rocksaline MgWN2 was studied in r²SCAN+rVV10, where its formation enthalpy equals -1.1 eV per atom.
KInIBr in P4/mmm was studied in PBE, where its formation enthalpy equals -1.1 eV per atom.
Within r²SCAN, CdB2O4 (cadmium metaborate) in I-4, #82 is found to have a formation enthalpy of -2.2 eV per atom.
Within r²SCAN, U3O6F in Immm, #71 is found to have a formation enthalpy of -3.6 eV per atom.
Within r²SCAN, HfOsB in Pmma, #51 is found to have a formation enthalpy of -0.8 eV per atom.
Within r²SCAN+rVV10, BaAg5 in P6/mmm, #191 is found to have a formation enthalpy of -0.1 eV per atom.
CsAgCd2I6 in P21, #4 was studied in r²SCAN+rVV10, where its formation enthalpy equals -0.8 eV per atom.
SrNiIn2 in Cmcm, #63 was studied in r²SCAN, where its formation enthalpy equals -0.4 eV per atom.
AgMoF8 in I-4m2, #119 was studied in r²SCAN+U, where its formation enthalpy equals -2.1 eV per atom.
LiGaSi in P63mc, #186 was studied in r²SCAN, where its formation enthalpy equals -0.2 eV per atom.
Within r²SCAN, CaCu4Ge2 in I4/mcm is found to have a formation enthalpy of -0.2 eV per atom.
Within r²SCAN, KPt4As2 in R-3m, #166 is found to have a formation enthalpy of -0.3 eV per atom.
Cs2AuRhO4 in Amm2, #38 was studied in r²SCAN, where its formation enthalpy equals -1.0 eV per atom.
CoV3O6 in P1 was studied in r²SCAN+U, where its formation enthalpy equals -2.3 eV per atom.
C14 Laves phase CaCd2 was studied in r²SCAN, where its formation enthalpy equals -0.4 eV per atom.
Within r²SCAN+rVV10, Cs2C7N10 in P1, #1 is found to have a formation enthalpy of -0.1 eV per atom.